First-principles data

With r2SCAN+D3(BJ), we obtain for a Zn atom occupying a Ge lattice site in ordered V3Sn0.5Ge0.5 (Pm-3, no. 200) (on 1 of 4 sublattice sites) a density of states N(E) averaged over approximately EF ± 0.4 eV of 1.240 states/eV per atom.